Task: estimate the PBEsol result for a Ge atom occupying a P lattice site (GeP) (next to 1 Al, 2 Ga and 1 In) in InGa$_4$Al$_3$P$_8$ in P-42m (1 in every 16 substituted) (remark: doubtful).
Answer: substitution energy 1.6 eV

Task: estimate the PBEsol result for the (11-20) surface of In3GaAs4 in P3m1 (10.5 Å film).
Answer: ionization energy 5.0 eV

Task: estimate the PET-OMat-S (machine-learned potential) result for Ga4Al2P3Sb2As in R3.
Answer: shear modulus (Hill average) 36.24 GPa, Young's modulus (Hill average) 90.65 GPa, elastic constant C11 113.4 GPa, elastic constant C12 40.22 GPa, elastic constant C13 26.92 GPa and elastic constant C33 130.8 GPa

Task: estimate the r²SCAN+D3(BJ)-ATM result for La$_2$AsSb(1 1 0) surface in P4/mmm (9.4 Å thick layer).
Answer: surface energy 0.7 J/m2

Task: estimate the PET-OMat-S (machine-learned potential) result for CsVSSe$_2$ in P-1 (remark: without LO-TO splitting).
Answer: highest zone-center phonon frequency 433 cm-1

Task: estimate the PBEsol result for Ta$_2$Pd$_3$ in I4/mmm.
Answer: density of states within about 0.4 eV of the Fermi level 0.676 states/eV per atom

Task: estimate the r²SCAN result for a (110)-cut slab of YAg$_2$In (approx. thickness 10 Å, Cu instead of the outermost Ag).
Answer: work function 3.5 eV

Task: estimate the rev-vdW-DF2 result for Pd$_7$Cu$_4$Ga(10-10) surface in P-3m1 (3.7 Å thick layer).
Answer: density of states within about 0.2 eV of the Fermi level 0.635 states/eV per atom